Simulation summary

orthorhombic PrTeI in #59, Si interstitial by r2SCAN+rVV10, against HSE06's band edges (remark: 4f levels left out) => donor energy level below the bottom of the conduction band 0.51 eV, trap depth of the deepest defect level, relative to the nearest band edge 0.51 eV
AgZn3GaS5 in P1, Bi on S's site by r2SCAN, against HSE06's band edges => donor energy level below the bottom of the conduction band 1.89 eV, acceptor energy level E_A measured from the top of the valence band 1.49 eV, trap depth of the deepest defect level, relative to the nearest band edge 1.37 eV